## gaseous AuCl(PH3)⁻, doublet, anion of: chloro(phosphine)gold
ωB97X-D3(BJ) results
remark: the ion may have a lower form
distance between Au and Cl: 2.387 Å
distance between Au and P: 2.339 Å
angle subtended at Au by Cl and P: 173 °

## gaseous AuCl(SMe2)
PBE0-D3(BJ) results
R(Au-Cl), central atom-ligand: 2.241 Å
R(Au-S), central atom-ligand: 2.254 Å
intrinsic atomic orbital partial charge on the central gold: 0.30 e
net Bader charge on the Au center: 0.21 e